Computed values

otherwise H-covered Si(001)-2×1, with its top layer of Ge, band of the wag of BH2 bonded to two Ge (one mode per cell) at the reacting site after the step B2H6(g) → BH3* + BH3(g) (at the two atoms of one dimer (bare Ge and bare Ge)), 2.4 nm² cell by rev-vdW-DF2 (remark: not checked against measurements; the product may have lower forms) -> infrared intensity (per cell, field normal to the surface) 0.8 km/mol
a-SiO₂ terminated by OH at an areal density of 4.1 nm⁻², band of the antisymmetric deformation of SiH3 bonded to O (2 modes per cell) at the reacting site before the step O-H* + O-SiH3* → (O)2SiH2* + H2 (earlier: SiH3(NiPr2) binds at O-H and loses NiPr2 as HNiPr2), 1.5 nm² cell by PBEsol (remark: not checked against measurements; one small patch, and a learned potential made the glass) -> infrared intensity (per cell, field normal to the surface) 19 km/mol